- cubic ScHfMn4 in #216, Re substitutional on Mn, substitution level 1/16: PET-OMat-S (machine-learned potential) ΔE_sub -0.31 eV
- orthorhombic Zr2Ti4VN7 in #44: r2SCAN density of states within about 0.4 eV of the Fermi energy 0.473 states/eV per atom
- Ni4Au2Sn7 in C2/m, (100) surface, 19.7 Å film: r2SCAN calculated VBM–CBM gap 0.00 eV
- BaZrO3 in I4/mcm, Ir substituting for Zr, 1 in 6: r2SCAN M_tot per cell 1 Bohr magnetons, maximum spin magnetic moment on a single atom 0.533 Bohr magnetons